First-principles data

compound, case, method, remark, ΔE_ads (negative for stable adsorption) [eV]
TiI4 adsorbed on Al-terminated γ-TiAl(110) precovered with 8.8 CH3 per nm², 1.37 nm² cell, RPBE//rev-vdW-DF2, the same calculation in rev-vdW-DF2 missed its lab check on clean surfaces; the surface itself rearranges; may include the slab's own magnetism; the layer rearranges into a lower form than its reference; the layer has a lower arrangement that the search missed; the search may have missed a lower arrangement of the layer; may include a further rebuilding of the surface; the layer is metastable, 0.35